Calculated properties

## PtPd9Au2 [P4/mmm], neutral Au vacancy, 24-atom cell, from the pure elements
r2SCAN meta-GGA results
formation energy: 1.63 eV

## MgScAu<sub>4</sub>Al<sub>2</sub> [R-3m, no. 166], neutral gold-on-aluminum antisite, pure-element reservoirs, 32-atom supercell
r2SCAN meta-GGA results
formation energy: 0.12 eV

## AgRh<sub>5</sub>Se<sub>8</sub> [I-4m2, no. 119], neutral rhodium vacancy (6-fold site), pure-element reservoirs, 28-atom supercell
rev-vdW-DF2 results
remark: doubtful: it includes the strain energy of another functional's geometry
formation energy: 1.53 eV

## Ba<sub>2</sub>Pt<sub>6</sub>GaGe [R-3m, no. 166], neutral platinum self-interstitial, pure-element reservoirs, 30-atom supercell
HSE06 hybrid DFT results
remark: doubtful: it includes the strain energy of another functional's geometry
formation energy: 1.17 eV

## Hf2FeSi2 [C2/m], neutral Hf vacancy (10-fold site), 30-atom cell, from the pure elements
MACE-MPA-0 (machine-learned potential) results
formation energy: 3.70 eV

## In<sub>2</sub>NP [P3m1, no. 156], neutral interstitial hydrogen, pure-element reservoirs, 36-atom supercell
WC results
remark: doubtful: it includes the strain energy of another functional's geometry
formation energy: -0.30 eV

## Hf<sub>2</sub>ZrTiN<sub>2</sub> [Amm2, no. 38], neutral hafnium-on-zirconium antisite, pure-element reservoirs, 24-atom supercell
DFT (PBEsol) results
formation energy: 0.03 eV

## NiAuCu<sub>2</sub>Zn<sub>4</sub> [R-3m, no. 166], neutral gold vacancy, pure-element reservoirs, 32-atom supercell
HSE06 hybrid DFT results
remark: doubtful: it includes the strain energy of another functional's geometry
formation energy: 0.59 eV